Computed values

According to PET-MAD-S 1.6 (machine-learned potential), AlB2-type yttrium diboride (-1% (0001) biaxial strain) (remark: without LO-TO splitting) has a highest Γ-point phonon frequency of 600 cm⁻¹.